First-principles data

| compound | symmetry | system | method | remark | formation energy [eV/atom] |
|---|---|---|---|---|---|
| ScVAlAs | Pmn2₁ | - | PBEsol | - | -0.48 |
| SnSSe | - | atomically thin sheet | PET-OMAD-S+D3(BJ) (machine-learned potential) | - | -0.34 |
| Ta₃Sn | Pm3̄n | - | PET-OMAD-S (machine-learned potential) | - | -0.09 |
| ZrNbN₂ | C2/m | - | PBEsol | - | -1.62 |
| Pd2SiGe | Pmc21 | 3 + 3 superlattice | PBE | doubtful: it includes the strain energy of another functional's geometry | -0.48 |
| Al₂Ga₂PAs₂Sb | Amm2 | superlattice period 1 + 1 | PET-OMAD-S+D3(BJ) (machine-learned potential) | - | -0.24 |
| NbAl₅ | P6₃22 | - | PBE | doubtful: it includes the strain energy of another functional's geometry | -0.21 |
| SrPt2 | Fd-3m | - | PBE | - | -0.85 |
| LiAg3 | P63/mmc | - | RPBE | doubtful: it includes the strain energy of another functional's geometry | -0.10 |
| Hf₄CN | I4̄m2 | - | PBE | doubtful: it includes the strain energy of another functional's geometry | -0.92 |
| Al2SeS | - | sheet | PET-OMAD-S+D3(BJ) (machine-learned potential) | - | -0.66 |
| AlInMnNi | P4mm | superlattice period 1 + 1 | PBE+D2 | doubtful: it includes the strain energy of another functional's geometry | -0.12 |
| ordered ZnS₀.₅Te₀.₅ | P4̄m2 | - | PBE | - | -0.57 |
| AlInB₂N₄ | P3m1 | superlattice period 1 + 1 | MACE-MPA-0 (machine-learned potential) | - | -0.40 |
| In2AsSb | P-4m2 | - | PET-MAD-S 1.6 (machine-learned potential) | - | -0.28 |
| In₃GaAl₂Sb₆ | P4̄m2 | - | MACE-MPA-0 (machine-learned potential) | - | -0.14 |